r2SCAN run on Si segregated at the Σ9 (114)[1-10] symmetric tilt grain boundary in bcc Mo, one solute atom per 0.84 nm² (remark: not checked against measurements) finished: energy change on moving the solute from a substitutional site in bulk Mo to the free-surface site where cleavage leaves it = -1.76 eV